Simulation summary

CCSD(T) with measured sublimation enthalpies predicts that Pt(CH$_3$)$_2$(CO)$_2$(g) + 2 N$_2$O(g) → Pt(s) + 4 CO(g) + 3 H$_2$(g) + 2 N$_2$(g) has a reaction enthalpy at 298 K of -3.99 eV.

r²SCAN molecular dynamics predicts that a recoil event initiated on the silicon sublattice of SiO$_2$ (α-quartz form, 0 K, 180-atom system, knock-on in the [0.27 -1 0.73 -0.64] direction of an atom with 4 bonded O neighbours, aimed 49° away from one, initial line of flight missing the O site 3.3 Å ahead by 1.2 Å) has a farthest excursion of the struck atom (after a recoil of 11.9 eV) of 1.61 Å, a farthest excursion of the struck atom (after a recoil of 14.3 eV) of 1.83 Å, a farthest excursion of the struck atom (after a recoil of 17.2 eV) of 2.07 Å, a farthest excursion of the struck atom (after a recoil of 20.6 eV) of 2.34 Å, a farthest excursion of the struck atom (after a recoil of 24.8 eV) of 2.71 Å and a farthest excursion of the struck atom (after a recoil of 29.7 eV) of 3.21 Å.